Simulation summary

Crystal; Space group; System; Functional; Result
ReSSe; P-6m2; -; PBE+D3(BJ); lowest q = 0 optical phonon frequency ν_opt (minus sign if imaginary) 29.72 1/cm
BaAl4Si3; P4/mmm; -; PET-MAD-S 1.6 (machine-learned potential); lowest q = 0 optical phonon frequency ν_opt (minus sign if imaginary) 69.12 1/cm
PdNi₃Si₄; No. 38; -; MACE-MPA-0 (machine-learned potential); lowest q = 0 optical phonon frequency ν_opt (minus sign if imaginary) 112.9 1/cm
ordered Sn₀.₅Si₀.₅O₂; No. 65; -0.75% biaxial strain in the (001) plane; PBEsol; "lowest q = 0 optical phonon frequency ν_opt (minus sign if imaginary) 130.2 1/cm; relative permittivity εr (electronic contribution, averaged over directions) 4.050"
ZB GaAs; -; -2% biaxial strain in the (001) plane; LDA; lowest q = 0 optical phonon frequency ν_opt (minus sign if imaginary) 275.6 1/cm
PtMg₂; No. 225; on the lattice of PtIn2; PBE; lowest q = 0 optical phonon frequency ν_opt (minus sign if imaginary) 155.2 1/cm
Al₃SbAs₂; No. 156; +4.5% shear strain between [11-20] and [1-100]; PET-OMat-S (machine-learned potential); lowest q = 0 optical phonon frequency ν_opt (minus sign if imaginary) 50.70 1/cm
Li₂ScSbS₄; No. 12; -; MACE-MPA-0 (machine-learned potential); lowest q = 0 optical phonon frequency ν_opt (minus sign if imaginary) 75.60 1/cm
α-PbO; -; -; r2SCAN+rVV10; lowest q = 0 optical phonon frequency ν_opt (minus sign if imaginary) 86.00 1/cm
Al2PSb; R3m; at 8 GPa; r2SCAN; lowest q = 0 optical phonon frequency ν_opt (minus sign if imaginary) 65.16 1/cm
wurtzite ZnS; P63mc; +2.25% uniaxial strain along [0001]; Stillinger-Weber (force field); lowest q = 0 optical phonon frequency ν_opt (minus sign if imaginary) 85.89 1/cm
SrAu₄CTe; No. 160; -; PET-MAD-S 1.6 (machine-learned potential); lowest q = 0 optical phonon frequency ν_opt (minus sign if imaginary) -39.70 1/cm
GeBiSbTe₄; No. 119; -; SevenNet-0 (machine-learned potential); lowest q = 0 optical phonon frequency ν_opt (minus sign if imaginary) -80.99 1/cm
Zr5CN4; R-3m; -; PET-OMAD-S (machine-learned potential); lowest q = 0 optical phonon frequency ν_opt (minus sign if imaginary) 104.9 1/cm
ordered Sc₀.₈Al₀.₂N; No. 12; -; r2SCAN+D3(BJ)-ATM; "lowest q = 0 optical phonon frequency ν_opt (minus sign if imaginary) 202.4 1/cm; relative permittivity εr (electronic contribution, averaged over directions) 8.776; orientationally averaged refractive index in the long-wavelength limit 2.962"
2H-SiC; -; -1% biaxial strain in the (11-20) plane; MEAM (force field); lowest q = 0 optical phonon frequency ν_opt (minus sign if imaginary) 241.0 1/cm